DFT results

| Compound | Symmetry | Theory | Atomic volume [Å³/atom] |
|---|---|---|---|
| hexagonal CaPd<sub>2</sub>Ga<sub>3</sub> | P6/mmm, no. 191 | r2SCAN+SOC | 17.7 |